Ho6Ni2Sn (space group Immm), (101) surface, ending in half a plane of Sn over HoNi
functional: DFT (r2SCAN)
surface energy: 1.13 J/m²

RhSnS (space group P21/c), Cl atom occupying a S lattice site
functional: r2SCAN with HSE06 band edges
remark: further charges may be stable
emission width at 300 K (electron capture at charge +1): 0.19 eV

Cu3PS4 (space group Pmn21), H interstitial, at the allowed chemical potentials that minimize its formation energy
functional: r2SCAN with HSE06 band edges
formation energy with Fermi level at valence band top (charge 0): 2.34 eV
formation energy with Fermi level at valence band top (charge -1): 2.99 eV

SrCa2P2 (space group P-3m1), Mn atom occupying a Ca lattice site
functional: r2SCAN+rVV10 with HSE06 band edges
emission width at 300 K (electron capture at charge +1): 0.31 eV

SrSc2S4 (space group Pnma), F atom occupying a S lattice site, crystallographic site 4c, frac. coords. [0.09, 0.25, 0.57]
functional: hybrid DFT (HSE06)
transition level above valence band (+1/0): 2.30 eV
transition level below conduction band (+1/0): 0.03 eV

La4V5Si4O22(001) surface (space group C2/m), terminated by half a plane of O over 2 O and 4 V
functional: DFT (r2SCAN)
work function: 4.23 eV

argyrodite (Ag8GeS6), P atom occupying a S lattice site, Wyckoff site 4a, (x, y, z) = (0.12, 0.27, -0.01), atomic chemical potentials minimizing the defect formation energy
functional: r2SCAN with HSE06 band edges
formation energy with Fermi level at valence band top (charge -1): 1.72 eV

Ba3BPS7(102) surface (space group Pnma), terminated by 2 S over Ba2S2
functional: r2SCAN+rVV10
outer atoms move out from slab middle (S): -0.21 Å

ScMg3Au2(010) surface (space group Pmc21), terminated by Mg over Au
functional: DFT (r2SCAN)
surface energy: 0.98 J/m²

TiSnO4 (space group I41md), Sn vacancy
functional: r2SCAN with HSE06 band edges
remark: further charges may be stable
unpaired electrons (charge +1): 1
unpaired electrons (charge -4): 0.00

HfI4 (space group C2/c), native I interstitial
functional: r2SCAN+rVV10 with HSE06 band edges
zero phonon line (electron capture at charge 0): 1.51 eV
relaxation energy (electron capture at charge 0): 0.44 eV
mean phonon energy (electron capture at charge 0): 16 meV
lower bound on the Huang Rhys factor (electron capture at charge 0): 27.5
classical barrier to nonradiative capture (electron capture at charge 0): 0.66 eV
emission peak if radiative (electron capture at charge 0): 1.07 eV

RbAuBr4 (space group P21/c), K on Rb's site, in equilibrium with the phases into which the crystal would decompose
functional: r2SCAN+rVV10 with HSE06 band edges
formation energy with Fermi level in mid gap: 0.02 eV

γ-Y2Si2O7, As atom occupying a Si lattice site, at the allowed chemical potentials that minimize its formation energy
functional: r2SCAN with HSE06 band edges
formation energy with Fermi level in mid gap: 1.16 eV

Ge2P2S6 (space group Pc), O atom occupying a S lattice site, Wyck. 2a, frac. coords. 0.2 0.07 0.34
functional: hybrid DFT (HSE06)
transition level above valence band (+2/0): 0.51 eV
transition level below conduction band (+2/0): 2.38 eV
transition level above valence band (0/-2): 2.30 eV
transition level below conduction band (0/-2): 0.59 eV

AlN, complex of a Ti atom occupying an Al lattice site and a Hf atom occupying an Al lattice site
functional: hybrid DFT (HSE06)
binding energy (positive if they attract) (Hf_Al(+1) + Ti_Al(+1) → Hf_Al–Ti_Al(+2)): -0.51 eV
binding energy (positive if they attract) (Hf_Al(+1) + Ti_Al(0) → Hf_Al–Ti_Al(+1)): 0.21 eV
binding energy (positive if they attract) (Hf_Al(0) + Ti_Al(0) → Hf_Al–Ti_Al(0)): 1.00 eV
binding energy (positive if they attract) (Hf_Al(0) + Ti_Al(-1) → Hf_Al–Ti_Al(-1)): 0.91 eV

SrO3 (space group Aea2), Sr vacancy
functional: r2SCAN with HSE06 band edges
remark: further charges may be stable
unpaired electrons (charge +1): 3
unpaired electrons (charge 0): 2
unpaired electrons (charge -1): 1
unpaired electrons (charge -2): 0.00

tetragonal LaOCl(001) surface (space group P4/nmm), terminated by Cl over La
functional: DFT (r2SCAN)
tensile surface stress averaged over directions: 1.4 N/m

Ir3Si5 (space group P21/c), neutral Si vacancy, 4e (0.35, 0.56, 0.51), Si-rich environment
functional: DFT (r2SCAN)
unrelaxed formation energy: 3.13 eV
change of net moment: 0.0 μB

beta-ZrSi, single phosphorus impurity atom
functional: DFT (r2SCAN)
remark: it replaces Si
heat of solution at saturation: 0.92 eV
change of volume: -2.5 Å³ per solute atom

HoS (space group Fm-3m), (100) surface, ending in HoS over HoS
functional: DFT (r2SCAN)
tensile surface stress averaged over directions: 1.8 N/m

Pd5B2 (space group C2/c), (100) surface, ending in half a plane of Pd over Pd and B
functional: DFT (r2SCAN)
surface energy: 1.58 J/m²

Tl3BiCl6(110) surface (space group P42/m), terminated by half a plane of Tl over Cl
functional: r2SCAN+rVV10
mean surface energy: 0.22 J/m²
mean tensile surface stress averaged over directions: 0.1 N/m

TlNO3-III(100) surface (space group Pnma), terminated by 2 O over N
functional: DFT (r2SCAN)
surface energy: 0.19 J/m²

Na2AuBi(110) surface (space group Cmcm), terminated by half a plane of Na over Bi, from the bulk band edges
functional: hybrid DFT (HSE06)
ionization potential: 3.54 eV